[harmonic transition-state theory on RPBE//rev-vdW-DF2] reaction AlH(CH3)2* → Al(CH3)2* + H* on Al-terminated RuAl(100) precovered with 2.5 (EtCp) per nm², periodic surface cell of 1.61 square nanometres (remark: the layer rearranges into a higher form than its reference, and a lower one may exist; the search may have missed a lower arrangement of the layer): log10 of the reactive sticking probability at 300 °C, assuming no blocking by the layer = -22.2
[DD-PBE0 on HSE06 geometries] ZrSiO4 [I41/amd], La on Zr's site next to La on Zr's site, charge -1, spin 1/2, about Cs symmetry, nucleus: Zr with 8 O at 2.08 to 2.32 Å, 4.53 Å from the atom with the most spin (remark: the isotropic part is numerically unsure by about 3 MHz; the isotropic part lacks core polarization): isotropic ⁹¹Zr HFCC = -2.72 MHz
[HISS] N on O's site with added F near the interface of amorphous SiO2 on amorphous InGaZnO4, 6.5 Å into the amorphous InGaZnO4 from interface 1 (remark: one site in one model; one charge is only metastable; the glass itself may hold the carrier; includes a wider rearrangement of the stack; an unsure charge correction; the same calculation in HSE06 missed its lab check): Fermi level above the amorphous InGaZnO4 VBM at which charge states +5 and +4 have equal formation energy = -0.85 eV
[HSE06] monoclinic ZrO2 [P21/c], Nb on Zr's site next to Y on Zr's site, charge -1, spin 1/2, about C1 symmetry, nucleus: Zr with 7 O at 2.05 to 2.28 Å, 3.42 Å from the atom with the most spin (remark: hardly checked against measurements for such a metal; the isotropic part lacks core polarization): ⁹¹Zr dipolar hyperfine term T (A∥ = a_iso + 2T) = -0.52 MHz
[r2SCAN+rVV10] reconstructed clean C54-TiSi2(001) after adsorption of 5.1 Br per nm², in-plane supercell area: 1.57 nm2 (remark: a rebuilt layer, which a real surface needn't reach): work function (WF) = 5.67 eV, modification-induced work function change, ΔΦ = 1.17 eV
[optB88-vdW//rev-vdW-DF2] WO2Cl2(g) + 3 SiH4(g) → W(s) + SiCl2(g) + 2 SiO(g) + 6 H2(g) (remark: this method missed its lab check, putting depositions too far uphill): ZPE-uncorrected reaction energy (electronic energies only) = 3.35 eV, Gibbs free energy change at 200 °C for gaseous reactants and products each at 1 bar = 0.09 eV, Gibbs free energy change at 300 °C for gaseous reactants and products each at 1 bar = -0.53 eV, Gibbs free energy change at 400 °C for gaseous reactants and products each at 1 bar = -1.16 eV
[HSE06] N dangling bond (backed by two Si) with added H near the interface of Si3N4 on the polar faces of Al0.25Ga0.75N, 4.6 Å deep in a-Si3N4 on N-face Al0.25Ga0.75N (000-1), interface 2 (remark: one site in one model; a lower structure may be missing; not checked against measurements): binding energy E_b referenced to an isolated H atom, positive for a bound state, with the defect charge unchanged at 0 = 4.74 eV, binding energy relative to an isolated H atom with the Fermi level at midgap of Al0.25Ga0.75N (positive = bound) = 4.47 eV, energy cost of removing the bound H as a free atom with E_F at the conduction band edge of Al0.25Ga0.75N = 2.61 eV
[r2SCAN] Ag [Fm-3m], Cd migration by the vacancy mechanism, on Ag's site, paired with a vacancy of Ag (remark: not checked against measurements): migration energy for three-dimensional diffusion = 0.62 eV, energy of the highest solute–vacancy exchange transition state above the lowest-energy solute–vacancy pair = 0.46 eV, E_b(solute–vacancy), with E_b > 0 for attraction = 0.05 eV